We ran HSE06@PBE on Mg1 Pb1 S1 Se1 (R3m) (at 4 GPa) and found that its calculated smallest valence-to-conduction band gap at the same k-point is 2.898 eV.